Computed values

ωB97M-V/C-PCM//B3LYP-D4 run on the aqueous cleavage of the Ge-Ge bond of Ge(OH)-Ge at a corner of a ten-atom cage cut from germanium and capped with H, as on a (111) face (a cluster model of germanium) by F⁻, 3 further explicit waters, etchant at 1 mol/L, direct path with no adduct (remark: this method missed its lab check; no saddle was found, so a constrained structure stands in for it) finished: Gibbs energy at 25 °C of transition state 1 (Ge–F formation with Ge–Ge scission) with respect to the infinitely separated reactants = 94.0 kJ/mol